Calculated properties

Compound; Space group; Case; Functional; Remark; Result
cubic perovskite BaNbO3; Pm-3m; at 2 GPa; HSE; -; theoretical bandgap energy 0.00 eV
Mg2Hf2Zr; I4/mmm; -; PET-OMat-S (machine-learned potential); without LO-TO splitting; highest Γ-point phonon frequency 243 cm^-1